Simulation summary

crystal  system  functional  shortest Al-Al bond length in the cluster [Å]  d$_{min}$ to surface Te [Å]  total Bader charge of the cluster [e]  cluster net spin magnetic moment from Hirshfeld analysis [μ_B]  binding energy of the cluster to the surface, relative to the free cluster in the same frozen geometry (positive if bound) [eV]
a 4-atom Al cluster on monolayer MoTe2  lowest flat-lying form  r2SCAN+rVV10  2.59  2.80  0.81  0.0  2.23